Computed values

HfCl4 adsorbed on a full inhibitor layer of trimethoxy(propyl)silane (bound by Si(nPr)(OMe)3 + H* → SiC5H13O2* + CH4O; 2.8 per nm²), less one molecule per cell, on amorphous SiO₂ surface with an OH density of 4.1 nm⁻² (1.45 nm² cell) was studied in optB88-vdW//r2SCAN+rVV10 (remark: not checked against measurements; one patch of a glass that a learned potential made; the slab has a lower form), where its molecular adsorption energy (negative if bound) equals -1.33 eV.